Task: estimate the DFT-r2SCAN result for C-doped GaAlAs₂ (P-4m2, 6.25% of Ga sites substituted, 6.8×10²⁰ cm⁻³) (ordered alloy, neutral dopants in a periodic supercell, undoped r2SCAN lattice parameters, without SOC) (remark: not checked against measurements).
Answer: E_c(Γ) − E_CBM in the undoped host 0.074 eV and separation above the conduction band edge of the valley at 0.94 of the way from Γ to M, undoped host 0.304 eV

Q: What does LAK on r2SCAN geometries give for GaAlAs2 (P-4m2) with Se on 6.25% of the As sites (1.4×10²¹ cm⁻³) (ordered alloy, periodic array of neutral dopants, at the undoped r2SCAN lattice, no spin-orbit coupling) (remark: not checked against measurements)?
A: The E_c(Γ) − E_CBM in the undoped host is 0.142 eV, the Gamma-valley energy shift with respect to the CB edge due to doping is -0.071 eV, the separation above the conduction band edge of the valley at 0.94 of the way from Γ to M, undoped host is 0.247 eV and the doping-induced change in the energy of the conduction valley at 0.94 of the way along Γ→M relative to the CBM is 0.040 eV.